Calculated properties

orthorhombic CaHfBr6 [Pmma] was studied in r2SCAN+D3(BJ), where its formation enthalpy equals -1.9 eV/atom.
triclinic Ni7PdCu2Ag2 [P1] was studied in PBEsol, where its formation enthalpy equals 0.1 eV/atom.
monoclinic AlInGa2P3Sb [Pm] was studied in PET-OMat-S (machine-learned potential), where its formation enthalpy equals -0.3 eV/atom.
Hf2TiCrN4 [I-4m2] was studied in SevenNet-0 (machine-learned potential), where its formation enthalpy equals -1.4 eV/atom.
tetragonal Hf2Pt12AlGa [I4/mmm] was studied in r2SCAN, where its formation enthalpy equals -0.9 eV/atom.
Within r2SCAN+D4, an isolated sheet of monoclinic AsP [P21/m] (1L nanosheet) is found to have a formation enthalpy of 0.1 eV/atom.
Within TM, rhombohedral Hf5N4 [R-3m] (remark: doubtful: it includes the strain energy of another functional's geometry) is found to have a formation enthalpy of -1.7 eV/atom.
Ga7BAs4Sb4 [Amm2] was studied in PBEsol, where its formation enthalpy equals -0.1 eV/atom.
Within BLYP, orthorhombic YPt2Si [Pnma] (remark: doubtful: it includes the strain energy of another functional's geometry) is found to have a formation enthalpy of -1.1 eV/atom.
Within r2SCAN, Rb2PbO3 [Pnma] is found to have a formation enthalpy of -1.4 eV/atom.
An isolated sheet of triclinic Ta2AgF12 [P-1] (1L nanosheet) was studied in SOGGA (remark: doubtful: it includes the strain energy of another functional's geometry), where its formation enthalpy equals -2.7 eV/atom.
Within mBEEF, orthorhombic YSc3O6 [Pmn21] (remark: doubtful: it includes the strain energy of another functional's geometry) is found to have a formation enthalpy of -3.7 eV/atom.
trigonal HfNbSnS6 [P312] was studied in rev-vdW-DF2, where its formation enthalpy equals -1.1 eV/atom.
trigonal Ti10Ga6N [P-31m] was studied in r2SCAN, where its formation enthalpy equals -0.7 eV/atom.
Within PBEsol, tetragonal V5W4Ru [P4/mmm] is found to have a formation enthalpy of -0.1 eV/atom.
orthorhombic silicon monotelluride [Cmc21] was studied in optPBE-vdW, where its formation enthalpy equals 0.0 eV/atom.
Ta2CN [P-6m2] was studied in OFR2 (remark: doubtful: it includes the strain energy of another functional's geometry), where its formation enthalpy equals -0.9 eV/atom.
Within r2SCAN, Sr3Ca3Sn10 [C2] is found to have a formation enthalpy of -0.6 eV/atom.
Within HSE06, triclinic MoW5Fe2S8 [P1] (remark: doubtful: it includes the strain energy of another functional's geometry) is found to have a formation enthalpy of -0.6 eV/atom.
Within HSE06, tetragonal Fe8Pt [I4/mmm] (remark: doubtful: it includes the strain energy of another functional's geometry) is found to have a formation enthalpy of -0.1 eV/atom.
Within HSE06, orthorhombic Ta3Mo [Immm] (remark: doubtful: it includes the strain energy of another functional's geometry) is found to have a formation enthalpy of -0.1 eV/atom.
tetragonal MnCo5Ga4 [P4/mmm] was studied in MACE-MPA-0 (machine-learned potential), where its formation enthalpy equals -0.3 eV/atom.
In experiments on AgInSe2 (I-42d), the formation enthalpy is -241.8 kJ/mol, or -0.6265 eV/atom. Within HSE06, chalcopyrite silver indium selenide [I-42d] is found to have a formation enthalpy of -0.6 eV/atom.
Fe2AgAl3 [P4/mmm] was studied in r2SCAN (remark: doubtful: it includes the strain energy of another functional's geometry), where its formation enthalpy equals -0.1 eV/atom.